First-principles data

Within r2SCAN+rVV10, the reaction O-W(NtBu)2(NMe2)* + H → O-W(NtBu)2(NMeCH2)* + H2 (hydrogen abstraction by a radical; following O-H* + W(NtBu)2(NMe2)2 → O-W(NtBu)2(NMe2)* + HNMe2; the grafted W is bonded to one O of the surface) on (101) surface of α-cristobalite SiO₂ with 4.9 Q³ silanols per nm² (1.63 nm² cell) (remark: no other adsorption site was searched) is found to have a zero-point correction to the adsorption energy before reaction of 0.01 eV.